crystal, symmetry, system, method, remark, energy relative to the unstrained cell [meV/atom], "uniaxial stress, positive in tension [GPa]"
AlTa5, "Cmmm, orthorhombic", "ε_[010] = +1.5%, uniaxial", EAM (force field), doubtful: it relaxed to a cell whose proportions differ from the given one's by over 8%, 2.091, 2.487